DFT results

trigonal Hf2 Se5 Te1 Zr1 (P3m1) was studied in r²SCAN, where its electronic density of states near the Fermi level (within about 0.2 eV) equals 0.119 states/eV per atom. Within HSE12s, cubic Ga1 Hf6 N1 Tl1 (F-43m) is found to have an electronic density of states near the Fermi level (within about 0.2 eV) of 0.641 states/eV per atom. Within GGA-PBEsol, hexagonal Al1 Sc2 (P63/mmc) (+1% biaxial strain in the (10-10) plane, other dimensions held) is found to have an electronic density of states near the Fermi level (within about 0.2 eV) of 1.326 states/eV per atom, a strain energy per atom of 2.097 meV/atom and a mean in-plane stress σ∥ (positive = tensile) of 1.661 GPa. LuNi2 Laves phase was studied in GGA-PBEsol (remark: doubtful), where its electronic density of states near the Fermi level (within about 0.2 eV) equals 0.627 states/eV per atom, its elastic constant C11 equals 208.9 GPa, its elastic constant C12 equals 115.8 GPa and its elastic constant C44 equals 76.36 GPa. Within SCAN, Sc5Pt4Sn (P4/mmm) (+0.8% uniaxial strain along [100]) is found to have an electronic density of states near the Fermi level (within about 0.2 eV) of 0.525 states/eV per atom. Within r²SCAN+rVV10, Ba2NiAg3Si2 (P3m1) (on the lattice of Ba2NiCu3Si2) is found to have an electronic density of states near the Fermi level (within about 0.2 eV) of 0.420 states/eV per atom. Within vdW-DF, bcc antimony (at 4 GPa) is found to have an electronic density of states near the Fermi level (within about 0.2 eV) of 0.651 states/eV per atom and a mean Fermi speed of 13.68 10⁵ m/s. orthorhombic Ca1 Ir1 Pt1 Sn4 Sr1 (Amm2) (+0.5% biaxial strain in the (001) plane) was studied in HSE06, where its electronic density of states near the Fermi level (within about 0.2 eV) equals 0.306 states/eV per atom, its strain energy per atom equals 0.734 meV/atom and its mean in-plane stress σ∥ (positive = tensile) equals 0.947 GPa. Within v2-sregTM, tetragonal antimony telluride (Sb2Te3) (I41md) is found to have an electronic density of states near the Fermi level (within about 0.2 eV) of 0.142 states/eV per atom. Within GGA-PBEsol, tetragonal Hg1 Pb1 Te3 Zn1 (I4mm) (at 3 GPa) is found to have an electronic density of states near the Fermi level (within about 0.2 eV) of 0.444 states/eV per atom. cubic silicon diselenide (SiSe2) (Fd-3m) was studied in TASK, where its electronic density of states near the Fermi level (within about 0.2 eV) equals 0.671 states/eV per atom. orthorhombic zirconium monoboride (ZrB) (Pnma) was studied in MS-B86bl, where its electronic density of states near the Fermi level (within about 0.2 eV) equals 0.605 states/eV per atom. Within TM, tetragonal Co1 Ta2 (I4/mcm) (+2% biaxial strain in the (110) plane, other dimensions held) (remark: doubtful: the average over energy may be far from the value at the Fermi level itself, and can even change the other way) is found to have an electronic density of states near the Fermi level (within about 0.2 eV) of 0.942 states/eV per atom. Within AM05, cubic Pb1 Ti3 (Pm-3m) is found to have an electronic density of states near the Fermi level (within about 0.2 eV) of 1.574 states/eV per atom and a mean Fermi speed of 1.886 10⁵ m/s. Within TASK, tetragonal Al5 Ir1 Ni3 Pt1 (P4mm) (+2.4% biaxial strain in the (001) plane) is found to have an electronic density of states near the Fermi level (within about 0.2 eV) of 0.320 states/eV per atom. Ta2MoSe2Te4 (P3m1) was studied in OFR2, where its electronic density of states near the Fermi level (within about 0.2 eV) equals 0.702 states/eV per atom. CoNiC2 (Pm) was studied in r²SCAN, where its electronic density of states near the Fermi level (within about 0.2 eV) equals 0.704 states/eV per atom and its mean Fermi speed equals 2.594 10⁵ m/s. Within GGA-PBEsol, Cu5RhPt2 (P3m1) is found to have an electronic density of states near the Fermi level (within about 0.2 eV) of 0.617 states/eV per atom. Within r²SCAN-L, A15 Cr3Pt (Pm-3n) (+2.25% biaxial strain in the (111) plane) is found to have an electronic density of states near the Fermi level (within about 0.2 eV) of 1.555 states/eV per atom, a strain energy per atom of 8.538 meV/atom and a mean in-plane stress σ∥ (positive = tensile) of 4.881 GPa. orthorhombic C1 Ge1 La1 Zn2 (Cmcm) (+1.6% biaxial strain in the (001) plane) was studied in rSCAN, where its electronic density of states near the Fermi level (within about 0.2 eV) equals 0.406 states/eV per atom. tetragonal Fe1 Mn1 Se2 (P-4m2) (+3% uniaxial strain along [001]) was studied in TM, where its electronic density of states near the Fermi level (within about 0.2 eV) equals 0.490 states/eV per atom, its mean Fermi speed equals 3.432 10⁵ m/s, its spin polarization P close to the Fermi level equals 38.15 % and its largest atomic spin magnetic moment equals 2.163 μ_B. hexagonal Ga1 Mg4 Pb1 Pt2 (P-6m2) was studied in mBEEF, where its electronic density of states near the Fermi level (within about 0.2 eV) equals 0.199 states/eV per atom. Within GGA-PBEsol, monoclinic Mo1 Pt4 W1 (C2/m) is found to have an electronic density of states near the Fermi level (within about 0.2 eV) of 0.563 states/eV per atom. tetragonal Ca1 Cu1 Se4 Zn2 (I-42m) was studied in LDA, where its electronic density of states near the Fermi level (within about 0.2 eV) equals 0.933 states/eV per atom. trigonal Al1 As2 In2 Sb1 (P-3m1) was studied in HSE06, where its electronic density of states near the Fermi level (within about 0.2 eV) equals 0.353 states/eV per atom. Within r²SCAN, trigonal Pb3 Pt2 (P-3m1) (on the lattice of Pt2In3) is found to have an electronic density of states near the Fermi level (within about 0.2 eV) of 0.391 states/eV per atom. Within SCAN, kotulskite (PdTe) (P63/mmc) (+3.38% shear strain between [1-100] and [0001]) is found to have an electronic density of states near the Fermi level (within about 0.2 eV) of 0.490 states/eV per atom and a mean Fermi speed of 6.090 10⁵ m/s. MoPt (Pmma) (+0.5% uniaxial strain along [100]) was studied in HSE06, where its electronic density of states near the Fermi level (within about 0.2 eV) equals 0.405 states/eV per atom, its mean Fermi speed equals 5.734 10⁵ m/s, its strain energy per atom equals 0.675 meV/atom and its uniaxial stress (tension positive) equals 2.748 GPa. Hf2ZrVN4 (Pmmm) was studied in MS1, where its electronic density of states near the Fermi level (within about 0.2 eV) equals 0.251 states/eV per atom, its spin polarization P close to the Fermi level equals -10.47 % and its largest atomic spin magnetic moment equals 2.109 μ_B. orthorhombic Ag7 Al1 (Pmmm) was studied in vdW-DF3-opt2, where its electronic density of states near the Fermi level (within about 0.2 eV) equals 0.269 states/eV per atom. TaGe (Immm) was studied in r²SCAN, where its electronic density of states near the Fermi level (within about 0.2 eV) equals 0.207 states/eV per atom, its mean Fermi speed equals 4.256 10⁵ m/s, its shear modulus (VRH average) equals 82.08 GPa, its VRH Young's modulus equals 212.4 GPa, its Poisson's ratio (Voigt–Reuss–Hill average) equals 0.294 and its longitudinal wave velocity of the polycrystalline aggregate equals 4.821 km/s. Within optB88-vdW, monoclinic Fe1 Te4 Ti2 (C2/m) is found to have an electronic density of states near the Fermi level (within about 0.2 eV) of 0.839 states/eV per atom.